Computed values

formula  symmetry  system  theory  remark  result
Rh3Al4  #12  -  r2SCAN  -  a-axis lattice constant 7.255 Å; lattice parameter b 4.186 Å; lattice parameter c 7.150 Å; ρ 6.771 g cm⁻³; average nearest-neighbour interatomic distance 2.514 Å; Rh–neighbour distance averaged over the 11 closest atoms 2.665 Å
ZrSnSiGeO8  #119  -  PBEsol  -  average electronic part of the relative permittivity 4.271; n_avg (long-wavelength limit, mean over directions) 2.067; linear birefringence (e-ray index minus o-ray index) 0.064
NaNiO2  Pmmn  (010) surface, 6.8 Å film  PBEsol  doubtful  ionisation energy 3.90 eV
InGa7Se5S3  #1  Br_S (site 3 of 3), substituted fraction x = 1/6  PBEsol+D3  doubtful: the moment doesn't fit the electron count, so bands are partly filled on this k-mesh  total spin magnetic moment of the cell 0.778 Bohr magnetons; maximum spin magnetic moment on a single atom 0.070 Bohr magnetons